Calculated properties

According to r²SCAN, Cr<sub>2</sub>Rh<sub>8</sub>Zn (No. 12) has a resistivity times mean free path along worst axis of 17.5 ×10⁻¹⁶ Ω m².